{"compound": "Ni4FeZr", "space_group": "F-43m", "method": "HSE06", "D(E) averaged from about 0.4 eV below to about 0.4 eV above EF [states/eV per atom]": 0.410, "spin polarisation of the electronic states near the Fermi level [%]": -13.32, "maximum local spin moment [μB]": 3.465}
{"compound": "ZnNi4U", "space_group": "F-43m", "system": "neutral Zn vacancy (VZn), 24-atom supercell", "method": "HSE06", "D(E) averaged from about 0.4 eV below to about 0.4 eV above EF [states/eV per atom]": 0.746}
{"compound": "(101) Cu5Au4Pt surface", "space_group": "P4/mmm", "system": "t_film = 11.0 Å", "method": "HSE06", "remark": "doubtful: it includes the strain energy of another functional's geometry", "surface energy per unit area [J/m^2]": 1.33}
{"compound": "MoSrF6", "space_group": "R-3", "method": "MACE-MPA-0 (machine-learned potential)", "B0 [GPa]": 49}
{"compound": "Nb4O5", "space_group": "P42/nmc", "system": "Se on the O site (SeO) (site 1 of 2), 1 of 20 replaced", "method": "PBEsol", "substitutional energy [eV]": 5.53}
{"compound": "Hf4GePN2", "space_group": "P-6m2", "system": "neutral P vacancy, 32-atom cell, from the pure elements", "method": "rMS-RPBEl", "remark": "doubtful: it includes the strain energy of another functional's geometry", "energy of formation [eV]": 3.13}
{"compound": "Ni2SiO4", "space_group": "Fd-3m", "system": "W on the Ni site (WNi), doped with 12.5% tungsten", "method": "r2SCAN", "total spin magnetic moment of the cell [μB]": 16}
{"compound": "Ti2Pd", "system": "(101) film, about 12 Å thick, with Bi for the outermost Ti", "method": "WC", "D(E) averaged from about 0.2 eV below to about 0.2 eV above EF [states/eV per atom]": 0.792}